First-principles data

Rb4SnO3 in Cc was studied in hybrid DFT (HSE06), where its calculated band gap equals 2.69 eV. Within hybrid DFT (HSE06), Sm2ZrS5 in Pnma (remark: 4f levels left out) is found to have a calculated band gap of 1.88 eV. PrTeCl in P4/nmm was studied in hybrid DFT (HSE06) (remark: 4f levels left out), where its calculated band gap equals 1.01 eV. Within DFT (r2SCAN), Rh8Zn5B4 in Cmmm is found to have a calculated band gap of 0.00 eV. Cs2SrIrO6 in Fm-3m was studied in hybrid DFT (HSE06), where its calculated band gap equals 0.00 eV. Within hybrid DFT (HSE06), LaAgZnAs2 in P3m1 is found to have a calculated band gap of 0.79 eV. Ce4ThN5 in I4/m was studied in hybrid DFT (HSE06), where its calculated band gap equals 0.00 eV. Na2CeAg2S4 in C2/m was studied in hybrid DFT (HSE06), where its calculated band gap equals 1.54 eV. LaMnOTe2 in C2/m was studied in hybrid DFT (HSE06), where its calculated band gap equals 0.00 eV. Ti2V3W2 in R-3m was studied in DFT (r2SCAN), where its calculated band gap equals 0.00 eV. Pb3Se2At2 in C2/m was studied in r²SCAN+rVV10, where its calculated band gap equals 1.33 eV. Within hybrid DFT (HSE06), CaMg14ZnO16 in P4/mmm is found to have a calculated band gap of 5.58 eV. Sc3Ni3Zn in Cmcm was studied in DFT (r2SCAN), where its calculated band gap equals 0.00 eV. Ag14AuZn in Amm2 was studied in DFT (r2SCAN), where its calculated band gap equals 0.00 eV. Within hybrid DFT (HSE06), C6H8O3 in P21/c is found to have a calculated band gap of 5.27 eV. Zr2N2Te in Immm was studied in hybrid DFT (HSE06), where its calculated band gap equals 1.08 eV. double perovskite Sr2CdWO6 in P21/c was studied in GW (G0W0@r²SCAN), where its calculated band gap equals 5.17 eV. Na2CrZrSe4 in P2/m was studied in hybrid DFT (HSE06), where its calculated band gap equals 0.00 eV. Within hybrid DFT (HSE06), Ba3SrPa2O9 in C2 is found to have a calculated band gap of 5.19 eV. Within hybrid DFT (HSE06), Sr2AuScO6 in Fm-3m is found to have a calculated band gap of 3.27 eV. MnInAlF6 in P312 was studied in GW (G0W0@r²SCAN), where its calculated band gap equals 6.72 eV. Within DFT (r2SCAN), La3Mg3IrIn2 in P-62m is found to have a calculated band gap of 0.00 eV. Ag3NbS4 in P-43m was studied in hybrid DFT (HSE06), where its calculated band gap equals 2.56 eV. Within r²SCAN+U, Sr2CrAmO6 in P21/c is found to have a calculated band gap of 0.72 eV.